PBEsol run on Q³ α-cristobalite SiO2(101) surface (4.9 SiOH nm⁻²), band of the O-H stretch of hydrogen-bonded OH bonded to Si (the 3rd highest in wavenumber of 3 such; one mode per cell) at the reacting site after the step O-H* + Si(nPr)(OMe)3 → O-Si(OMe)3* + C3H8, 1.6 nm² cell (remark: not checked against measurements; the product may have lower forms; rough, from few k-points) finished: IR band intensity per simulation cell (sum over both field directions parallel to the surface) = 1600 km/mol